Computed values

Compound	System	Theory	Remark	q_F (IAO, ground state) [e]
dielectric stack of HfO<sub>2</sub> on nitrided SiO<sub>2</sub> on the (001) surface of silicon	added F atom (bonded to 1 Si at 1.59 Å; 0.8 Å into the amorphous SiO2 from the Si/SiO2 interface at the channel's upper face) at a Si dangling bond (backed by two Si and one O) with added F (charge 0; 0.2 Å into the amorphous SiO2 from the Si/SiO2 interface at the channel's upper face) in a stack	hybrid DFT (HSE06)	one small model of the interface	-0.53